DFT results

ScYSe3 (space group P21/m) | MGGAC | CBM effective mass 0.92 m₀
Y2SeO6 (space group I-42m), -3% biaxial strain in the (110) plane, other dimensions held | GLLB-SC | CBM effective mass 0.92 m₀
La3NbO7 (space group Pnma), -2.4% biaxial strain in the (100) plane | DFT-r2SCAN (remark: doubtful) | CBM effective mass 1.69 m₀
SnPb2TeO4Br2 (space group Amm2), -2.4% biaxial strain in the (100) plane | DFT-PBEsol | CBM effective mass 0.31 m₀
C8H7ClO2Ru (space group P-1), at 4 GPa | r²SCAN+rVV10 (remark: doubtful) | CBM effective mass 2.95 m₀
MgSc2SnN4 (space group Pmm2) | DFT-PBEsol | CBM effective mass 0.18 m₀
CdF2 (space group Pnma), +3% biaxial strain in the (010) plane | BEEF-vdW | CBM effective mass 0.37 m₀ [experiment: unstrained CdF2 (Fm-3m): electron mass = 0.4 m_e]
GdOH (space group R-3m) | DFT-PBEsol (remark: doubtful) | CBM effective mass 4.01 m₀
NbF5 (space group P4/n), at 1.5 GPa | EV93 | CBM effective mass 3.39 m₀
Sr2MgSO6 (space group Fm-3m) | DFT-PBEsol | CBM effective mass 0.42 m₀
ordered Ge1.5Si1.5N4 (space group P-6) | DFT-PBEsol | CBM effective mass 0.36 m₀
ScGe3S6H3 (space group R3m) | TPSS | CBM effective mass 0.70 m₀